| crystal | space group | case | functional | remark | result | measured |
|---|---|---|---|---|---|---|
| ZrTi2PdNi3P4 | Pm | - | HSE06 | - | density of states within about 0.4 eV of the Fermi level 0.223 states/eV per atom | - |
| Cu6SiO8 | F-43m | - | PBEsol | - | density of states within about 0.4 eV of the Fermi level 0.605 states/eV per atom; spin polarisation near the Fermi level 9.32 %; largest spin moment on one atom 0.419 μB | - |
| TiCr2AlC2 | P63/mmc | - | PBEsol | - | density of states within about 0.4 eV of the Fermi level 0.684 states/eV per atom; spin polarisation near the Fermi level 12.93 %; shear modulus (Hill average) 140.7 GPa; Young's modulus (Hill average) 336.7 GPa; elastic constant C11 355.9 GPa; elastic constant C12 51.01 GPa | shear modulus = 133 GPa (ceramic), Young's modulus = 315 GPa (ceramic) |
| La8Hg2Ag | C2/m | - | PBEsol | - | density of states within about 0.4 eV of the Fermi level 1.155 states/eV per atom | - |
| C10H6Br2AgAt4N2 | P-1 | at p = 1 GPa | r²SCAN+D3(BJ) | doubtful: the average over energy may be far from the value at the Fermi level itself, and can even change the other way | density of states within about 0.4 eV of the Fermi level 0.135 states/eV per atom | - |
| La2SbSe | Fd-3m | -1.2% biaxial strain in the (001) plane | HSE06 | - | density of states within about 0.4 eV of the Fermi level 0.326 states/eV per atom | - |
| BaFePtO6 | P-31c | moments aligned ferromagnetically | r²SCAN-L | - | density of states within about 0.4 eV of the Fermi level 0.499 states/eV per atom; spin polarisation near the Fermi level 26.75 %; largest spin moment on one atom 2.045 μB | - |
| LuSe5 | Cmcm | at 1.5 GPa | r²SCAN+D3(BJ) | - | density of states within about 0.4 eV of the Fermi level 0.449 states/eV per atom | - |